r2SCAN with semicore states predicts that an O atom (bonded to 2 In and 1 Zn at 1.92 to 2.14 Å) in low-density a-InGaZnO4 (ρ = 5.24 g/cm³) (defect-free quenched configuration #7) (remark: such values missed their lab check; a learned potential made the glass) has a nuclear quadrupole coupling constant C_Q of ¹⁷O of 4.43 MHz.